DFT results

With r2SCAN meta-GGA, we obtain for rhombohedral Ge₃LiSbTe₅ (space group R3m) a net magnetic moment μ of 0.00 Bohr magnetons per atom.
With r2SCAN meta-GGA, we obtain for tetragonal Ni₂O₆Sr₃ (space group I4/mmm) a ρ of 5.51 g cm⁻³, a decomposition energy ΔE_d (compound minus competing phases) of 38 meV/atom, a crystal binding energy relative to isolated atoms of 5.05 eV atom⁻¹ and a density of states at the Fermi energy of 0.22 per eV per atom.
Calculations on HgAu2SiSe2S2 (space group C2) with r2SCAN meta-GGA yield a bulk elastic modulus of 34 GPa.
With r2SCAN meta-GGA, we obtain for the CaBe2Ge2-type Pd₂Sb₂Sr (1 1 2) surface a surface formation energy of 0.67 J m⁻².
Calculations on the rhombohedral Fe₂LiO₈Rh₃ (112̄0) surface (space group R3m) with r2SCAN+U yield an IP of 5.35 eV.
Calculations on orthorhombic LuMnO₃ (space group Pnma) with r2SCAN+U yield a ρ of 8.38 g cm⁻³ and a decomposition energy ΔE_d (compound minus competing phases) of 34 meV/atom.
With r2SCAN meta-GGA, we obtain for Li2IrF6 (space group P-31m) an average volume per atom of 10.4 Å³ per atom.
Calculations on orthorhombic Bi₂O₅V (space group Ama2) with r2SCAN+U (remark: the magnetic order is undecided) yield a largest atom-resolved magnetic moment of 0.74 μB and a saturation magnetization of 0.10 T.
With r2SCAN meta-GGA, we obtain for the tetragonal AlW₂ (2 2 1) surface (space group P4₂/mnm) a surface formation energy of 2.95 J m⁻².
With r2SCAN meta-GGA, we obtain for tetragonal CoGa₈Sm₂ (space group P4/mmm) an average volume per atom of 18.3 Å³ per atom.
With r2SCAN+rVV10, we obtain for cubic Br₆Cs₂TlY (space group Fm3̄m) a bulk elastic modulus of 19 GPa.
With r2SCAN meta-GGA, we obtain for Hf7N8 (space group P-1) a G-modulus of 169 GPa and a Young's modulus E of 414 GPa.